Computed values

At the r2SCAN ΔSCF on r2SCAN+rVV10 geometries level, a surface Hf atom (bonded to 6 O, and to Cl of the adsorbate; 0.9 Å below the adsorbate-free surface's top heavy atom; one of 2 alike) beside intact adsorbed SiCl4 on bare monoclinic HfO2(-111) (coverage 0.76 per nm²) (remark: its lab check passed, but had no case like this; its calibration, in a metal, may not carry over; at best metastable, as a reacted form is lower; less sure for a transition metal in a compound) shows a Hf 4f7/2 binding energy (referenced to the vacuum level of the adsorbate-free surface, calibrated to one measured line) of 21.72 eV.